r2SCAN molecular dynamics run on clean W(100), one impact of a neutral 15 eV He atom, incident along the normal, on a line that passes 1.36 Å from W at the top and 1.23 Å from W 1.5 Å below the top, slab at 0 K, depths below the host's highest atom, negative above it (remark: one trajectory, not a mean) finished: kinetic energy of the projectile at t = 0.5 fs = 14.97 eV, kinetic energy of the projectile at t = 2.9 fs = 14.87 eV, kinetic energy of the projectile at t = 5.3 fs = 14.62 eV, kinetic energy of the projectile at t = 7.8 fs = 13.90 eV, kinetic energy of the projectile at t = 10.4 fs = 11.53 eV, kinetic energy of the projectile at t = 13.3 fs = 10.19 eV